According to HSE, KCeVWO$_6$ in Cm has a calculated bandgap of 1.17 eV.

At the r²SCAN+rVV10 level, Pb$_3$SnI$_2$Br$_6$ in C2/m shows a principal component of the electric field gradient at the tin site of -2.56 ×10²¹ V/m², an EFG asymmetry (Sn) of 0.49, a principal component of the electric field gradient at the iodine site of 25.0 ×10²¹ V/m², an EFG asymmetry (I) of 0.95, a magnitude of the I quadrupole coupling constant of 416 MHz and a highest NQR transition frequency for I of 111 MHz.

According to r²SCAN, Y$_2$RhPtAl$_4$ in Amm2 has a density of states at the Fermi level of 0.56 per eV per atom.

At the r²SCAN+rVV10 level, LiRuBr$_6$ in C2/m shows a calculated bandgap of 0.37 eV.

At the r²SCAN level, CaLa2In3 in P-3m1 shows a real permittivity ε′ at 633 nm of -4.6 and an imaginary part of the dielectric function at 633 nm of 26.

According to r²SCAN+rVV10, Y2SbS in R-3m has an abs. cross section per particle volume (small sphere in water, 400–700 nm) of 15 μm²/μm³ and an abs. cross section per particle volume (small sphere in water, 700–1350 nm) of 14 μm²/μm³.

According to r²SCAN, MnFe$_5$Co$_6$ in Immm has a n(Mn 3d) per atom summed over filled states of 5.8, an occupied Mn 3d band centre relative to E$_F$ of -2.38 eV, a n(Fe 3d) per atom summed over filled states of 6.6, an occupied Fe 3d band centre relative to E$_F$ of -3.39 eV, a n(Co 3d) per atom summed over filled states of 7.8 and an occupied Co 3d band centre relative to E$_F$ of -2.70 eV.

At the r²SCAN level, Ta$_5$Nb$_7$ in Cmmm shows a wavelength of the reflectance dip of 580 nm and a reflectance R(λ$_{dip}$) of 46 %.

At the r²SCAN+rVV10 level, Li2PmTbTe4 in P2/m shows a n(Pm 5d) per atom summed over filled states of 1.9, a n(Tb 5d) per atom summed over filled states of 1.9, a n(Te 5s) per atom summed over filled states of 1.7, an occupied Te 5s band center relative to the valence band maximum of -10.41 eV, a n(Te 5p) per atom summed over filled states of 4.8 and an occupied Te 5p band center relative to the valence band maximum of -2.00 eV.

According to r²SCAN, CaLaON in R3m has an elastic shear modulus of 60.3 GPa, a modulus of elasticity of 153 GPa, a Poisson coefficient of 0.27, a mass per unit volume of 5.24 g/cm³, a bulk modulus of 110 GPa and a Ranganathan–Ostoja-Starzewski anisotropy index of 0.16.

According to r²SCAN, Sc$_4$N$_2$S$_3$ in C2/m has an average Bader volume per Sc atom of 9.9 Å³, an average Bader volume per N atom of 17.0 Å³ and an average Bader volume per S atom of 27.7 Å³.

According to r²SCAN+U, Li$_6$CoOF$_6$ in C2/m has a formation energy of -2.88 eV atom⁻¹.